First-principles data

Q: What does DFT (PBEsol) give for rhombohedral CrTiCN in R3m, #160 (7.5 GPa)?
A: The net magnetization is 0.2 Bohr magnetons per atom.

Q: What does DFT (PBEsol) give for MnGeN2 in P63/mmc (on the lattice of CoGeN2)?
A: The net magnetization is 0.6 Bohr magnetons per atom.

Q: What does DFT (PBEsol) give for monoclinic Ca$_5$VO$_6$ in C2/m, #12 (uniaxial [010] strain of -2%) (remark: not the ground state)?
A: The net magnetization is 0.2 Bohr magnetons per atom.

Task: estimate the HISS result for trigonal Gd$_2$O$_2$S in P$\bar{3}$m1, #164 (same cell size and shape as Er$_2$O$_2$S).
Answer: net magnetization 2.8 Bohr magnetons per atom

Task: estimate the SCAN result for tetragonal Li$_2$MnSnSe$_4$ in I$\bar{4}$, #82.
Answer: net magnetization 0.0 Bohr magnetons per atom

Q: What does PBEsol+SOC give for tetragonal V$_2$Co$_3$Al in P4/mmm, #123?
A: The net magnetization is 0.6 Bohr magnetons per atom.

Q: What does BLYP give for orthorhombic IrPdO$_4$ in Cmmm, #65?
A: The net magnetization is 0.0 Bohr magnetons per atom.

Q: What does HSE03 give for MnIn2 in P4/mmm?
A: The net magnetization is 1.3 Bohr magnetons per atom.

Experimentally, Fe (phase not stated) has a saturation moment per atom of 2.22 μB (bulk crystalline).
Task: estimate the HSE06 hybrid DFT result for A15 Fe.
Answer: net magnetization 3.0 Bohr magnetons per atom

Task: estimate the OFR2 result for hexagonal CoNi$_5$ in P$\bar{6}$m2, #187.
Answer: net magnetization 0.8 Bohr magnetons per atom

Q: What does r2SCAN meta-GGA give for orthorhombic EuMnSbF in Pmmn, #59 (1.5 GPa)?
A: The net magnetization is 0.0 Bohr magnetons per atom.

Q: What does LDA (VWN) give for cubic CoFe$_7$ in Fm$\bar{3}$m, #225 (remark: doubtful)?
A: The net magnetization is 0.0 Bohr magnetons per atom.